{"formula": "Si0.5Ge0.5(100)-(2×1), with one H on each dimer atom", "case": "etch step (*GeH)(*Si)2SiH + H2O(g) → (*Si)2SiH(OH) + *GeH2 (H2O breaking the Si-Ge dimer bond), at the Si that starts bonded to H at 1.49, Si at 2.35, Si at 2.36 and Ge at 2.46 Å, whose 2.46 Å bond breaks, 1.22 nm² cell", "xc": "r2SCAN+rVV10", "remark": "its k-points omit Γ, so the gap may be too wide; one random arrangement of the alloy", "highest occupied level of the slab (before the step, relative to vacuum) [eV]": -5.06, "lowest unoccupied level of the slab (before the step, relative to vacuum) [eV]": -3.38}
{"formula": "α-quartz SiO2(10-10) with 7.6 vicinal silanols per nm²", "case": "etch step (*O)3Si(OH) + HCl(g) → (*O)3SiCl + H2O(g) (HCl replacing OH), A_cell = 1.31 nm²", "xc": "r2SCAN+rVV10", "highest occupied level of the slab (before the step, relative to vacuum) [eV]": -8.50, "lowest unoccupied level of the slab (before the step, relative to vacuum) [eV]": -2.06, "change in the cell's outward dipole (at the transition state, from the surface before the step) [e Å]": 0.17}
{"formula": "initially bare m-ZrO2(-111) after adsorption of 0.8 HF/nm²", "case": "1.33 nm² slab cell", "xc": "HSE06//r2SCAN+rVV10", "highest occupied level of the slab (relative to vacuum) [eV]": -7.45, "lowest unoccupied level of the slab (relative to vacuum) [eV]": -2.26}
{"formula": "Ge(100)-(2×1), with one H on each dimer atom", "case": "etch step (*Ge)2(*GeH)GeH + CF2(g) → (*Ge)(*GeH)GeH-CF2-*Ge (CF2 inserting into the Ge-Ge back bond), 1.28 nm² cell", "xc": "r2SCAN+rVV10", "remark": "its k-points omit Γ, so the gap may be too wide", "highest occupied level of the slab (before the step, relative to vacuum) [eV]": -4.93, "lowest unoccupied level of the slab (before the step, relative to vacuum) [eV]": -3.54}